Calculated properties

Pb2BiTaO6 [Amm2]
functional: rSCAN
mean electron effective mass: 0.55 electron masses

monoclinic Zn$_2$GeSiN$_4$ [No. 7], +3% (010) biaxial strain
functional: PBEsol
mean electron effective mass: 0.23 electron masses